First-principles data

LAK run on K4ZnP2 in R-3m, (11-20) surface, 5.7 Å film (remark: doubtful: it includes the strain energy of another functional's geometry) finished: surface energy per unit area = 0.29 J/m^2
rSCAN run on AlGa2P3 in Cmc21, (100) surface, 5.8 Å film (remark: doubtful: it includes the strain energy of another functional's geometry) finished: surface energy per unit area = 0.85 J/m^2